First-principles data

monoclinic Rb₆H₄ClF [#12] was studied in DSH, where its calculated min. direct gap equals 6.313 eV.

Within DFT-HSE06, orthorhombic CaN₆ [#70] (biaxial ε_∥ = -2.4%, (100) plane) is found to have a calculated min. direct gap of 4.655 eV, an elastic strain energy of 4.467 meV atom⁻¹ and a mean in-plane stress σ_∥ (positive = tensile) of -1.946 GPa.